First-principles data

When monoclinic La$_{28}$Pd$_{11}$Ge [Cm] is calculated with DFT (r2SCAN), the average volume per atom is 30.9 Å³ per atom. We ran r²SCAN+rVV10 on orthorhombic hafnium carbodiimide (Hf(CN$_{2}$)$_{2}$) [Pbcn] and found that its average volume per atom is 15.0 Å³ per atom. When orthorhombic RbTaB$_{2}$O$_{6}$ [Pmn2$_{1}$] is calculated with DFT (r2SCAN), the average volume per atom is 14.0 Å³ per atom. When orthorhombic ordered Mg$_{0.5}$Zn$_{0.5}$O [Pmc2$_{1}$] is calculated with hybrid DFT (HSE06), the average volume per atom is 11.9 Å³ per atom.